First-principles data

B adatom on Mo(110) by RPBE (remark: the same calculation in r2SCAN+rVV10 missed its lab check on barriers) -> minimum activation energy for surface diffusion by hopping 0.961 eV
adsorbed Pt monomer on two Pt monolayers grown pseudomorphically on Ru(0001) by PBEsol (remark: not checked against measurements; the added element's arrangement is assumed) -> minimum activation energy for surface diffusion by hopping 0.256 eV
single Cu adatom on the Cu_0.75Mn_0.25 surface alloy on Cu(111) (alloyed in the top layer only) by RPBE (remark: not checked against measurements; the added element's arrangement is assumed) -> minimum activation energy for surface diffusion by hopping 0.225 eV